Crystal, Case, Theory, Remark, Result
Ni substitution for Si at the (101) TB in MnP-type NiSi, 1 antisite/1.01 nm², DFT-r2SCAN, not checked against measurements; the fracture surfaces are metastable, Rice-Wang change in the work of separation per antisite atom (negative if embrittling) (antisite atom at its most stable site on either fracture surface) -0.56 eV; change in the work of separation per area (antisite atom at its most stable site on either fracture surface) -0.09 J/m²; free-surface segregation energy from a substitutional site in bulk NiSi (negative if bound) (antisite atom at its most stable site on either fracture surface) -0.84 eV
amorphous oxide with a metal composition of In:Ga:Zn = 2:1:1, "O atom (neighbours Ga at 1.85 Å (which has 4 O), Zn at 1.87 Å (3 O), Zn at 2.00 Å (5 O)), defect-free quenched configuration #2, spectral broadening 1 eV, measured ZnO peak used as the energy calibration standard", r2SCAN with a full core hole, not checked against measurements; a learned potential made the glass, peak cross-section of the O K-edge absorption (1st of 4 peaks) 0.89 Mb; peak cross-section of the O K-edge absorption (2nd of 4 peaks) 0.88 Mb; peak cross-section of the O K-edge absorption (3rd of 4 peaks) 0.77 Mb; peak cross-section of the O K-edge absorption (4th of 4 peaks) 0.61 Mb
the gas-phase dissociation SiCl2(PMe3) → SiCl(PMe3) + Cl, -, r2SCAN-D4//ωB97X-D3(BJ), not checked against measurements, bond dissociation energy at 0 K 4.13 eV
clean W(110), "reaction Hf(NMe2)4 → Hf(NMe2)3* + NMe2* (Hf(NMe2)4 = tetrakis(dimethylamido)hafnium) at a full inhibitor layer of pyridine (bound by pyridine → C5H4N* + ½ H2; 4.7 per nm²), at a gas pressure of 10 Pa, in a 1.48 nm² simulation cell", transition-state theory on optB88-vdW//r2SCAN+rVV10, "not checked against measurements; a higher saddle may lie on the way; an unconfirmed saddle; the inhibitors move aside, over an unknown barrier; the product can fall back, so it assumes a further step that takes 1 s; with estimated vibrations", "log10 of the net rate per site in s⁻¹, ignoring competing reactions (150 °C) -37.6; log10 of the net rate per site in s⁻¹, ignoring competing reactions (250 °C) -33.2; log10 of the net rate per site in s⁻¹, ignoring competing reactions (350 °C) -31.0"